Computed values

Q: What does DFT-r2SCAN give for a (11-20) slab of CoNi$_{2}$Zn in R-3m, No. 166 (3.8 Å film)?
A: The surface energy is 2.08 J/m2.

Task: estimate the rMS-RPBEl result for Y$_{3}$AgZn$_{2}$ in P4/mmm, No. 123.
Answer: density of states within about 0.2 eV of the Fermi level 0.832 states/eV per atom